Computed values

Calculations on Hf2PdSi2(100) surface [Immm] (3.8 Å film) with r²SCAN yield a density of states within about 0.2 eV of the Fermi level of 0.901 states/eV per atom.
With r2SCAN+SOC, we obtain for a neutral Ti vacancy in TiMo2Pt [P42/mmc] (32-atom cell, from the pure elements) (remark: doubtful: it includes the strain energy of another functional's geometry) a defect formation energy of 2.4 eV.
Calculations on Cd3SSeTe(100) surface [Imm2] (8.7 Å film) with PBEsol yield a theoretical band gap of 1.2 eV.
Calculations on Sc5GeTe5(100) surface [C2/m] (12.1 Å film) with r²SCAN yield a density of states within about 0.2 eV of the Fermi level of 0.391 states/eV per atom.
Calculations on the (101) surface of Hf4TiZn5 [P4/mmm] (9.5 Å film) with HISS yield a work function of 4.0 eV.
Calculations on Mg2NH [Fd-3m] with r²SCAN yield a median energy of the optical transitions of 6.119 eV.
Calculations on a Li dopant on a Mo site (LiMo) in TaMoN [P4/nmm] (12.5% Li) with HSE06 yield a density of states within about 0.4 eV of the Fermi level of 0.258 states/eV per atom.
With HSE06, we obtain for D03 Fe3Ge(110) surface (8.0 Å film) a density of states within about 0.2 eV of the Fermi level of 0.244 states/eV per atom, a spin polarisation near the Fermi level of -9.34 % and a largest spin moment on one atom of 3.161 μB.